4H-SiC, H_C, 4H polytype, H displaced from the quasi-cubic C site, q = +1 by HSE06 (remark: from a small supercell, whose images affect the defect strongly; rough, as an atom is too loosely held to be harmonic) -> on-site spring constant k_min of hydrogen in the most compliant direction 2.3 eV/Å², on-site force constant of H along the intermediate principal axis 2.9 eV/Å², on-site spring constant k_max of hydrogen in the direction of greatest stiffness 11.2 eV/Å²